According to r²SCAN, Hf<sub>4</sub>TaN<sub>4</sub> in I4/m has a ρλ along the worst axis of 33.1 ×10⁻¹⁶ Ω m².
According to r2SCAN + SOC, SrCuSbSe<sub>3</sub> in P2<sub>1</sub>/m has a valence-band spin-splitting energy of 0.00 meV, an α (VB spin splitting) of 0.00 eV Å, a spin splitting of the conduction band of 0.00 meV and a spin-splitting strength α in the conduction band of 0.00 eV Å.
At the r2SCAN+rVV10 shifted to the HSE06 gap level, NaTlReCl<sub>6</sub> in P-31c shows a refractive index for 589 nm light polarised normal to the c axis of 1.97 and a refractive index n in the crystallographic c direction at λ = 589 nm of 1.99.
According to r²SCAN, GeF3 in R-3 has an energy separation between the two highest valence bands of 2.12 eV.
At the r²SCAN level, Ti<sub>2</sub>Ni<sub>2</sub>Sb in P4/mbm shows a CIE L* of 82, a CIELAB a* of -1, a CIELAB yellow-blue coordinate b* of 4 and a C* value in CIELAB color space of 4.
According to r²SCAN, Y<sub>2</sub>Al in Cmcm has an average Al Bader charge of -1.76 e.
At the r2SCAN+rVV10 shifted to the HSE06 gap level, Ag<sub>2</sub>HgGeTeS<sub>3</sub> in Cm shows a n<sub>b</sub>(589 nm) of 2.87, an index of refraction at 589 nm for light polarized 55° from the c-axis of 3.21 and a real part of the refractive index at 589 nm with the electric field 21° off the a axis of 3.26.
At the r2SCAN+U+rVV10 level, Rb2MnGeI6 in P1 shows an effective mass of electrons at an angle of 13° to [10−1] of 0.37 m_e, an effective mass of electrons at an angle of 26° to [101] of 1.3 m_e and an effective mass of electrons at an angle of 18° to the crystallographic b axis of 2.1 m_e.